With HSE06 with spin–orbit coupling, we obtain for CaCuScTe₃ in #11 an intrinsic conductivity per unit relaxation time (σ/τ) along the best-conducting principal axis at T = 600 K of 0.0094 ×10¹⁸ per Ω m s, an intrinsic conductivity per unit relaxation time (σ/τ) along the best-conducting principal axis at T = 900 K of 0.16 ×10¹⁸ per Ω m s, an undoped σ/τ along the second-best conducting axis at 600 K of 0.0058 ×10¹⁸ per Ω m s, an undoped σ/τ along the second-best conducting axis at 900 K of 0.099 ×10¹⁸ per Ω m s, a σ3/τ (undoped, 600 K) of 0.0019 ×10¹⁸ per Ω m s and a σ3/τ (undoped, 900 K) of 0.032 ×10¹⁸ per Ω m s.
Calculations on As2Se5 in Fdd2 with r2SCAN+rVV10 yield a nearest-neighbour Se–Se distance of 2.35 Å and a dNN(As–Se) of 2.39 Å.
Calculations on double perovskite Ca₂LuNbO₆ (at 600 kelvin) with r2SCAN yield a frequency at 50% cumulative lattice thermal conductivity of 60 cm⁻¹ and a frequency at 90% cumulative lattice thermal conductivity of 258 cm⁻¹.
With HSE06, we obtain for DyIr₃B₂ in #191 an intrinsic carrier density at 300 K of 2.1e+21 per cm³, an intrinsic carrier density at 600 K of 2.2e+21 per cm³ and an intrinsic carrier density at 900 K of 2.3e+21 per cm³.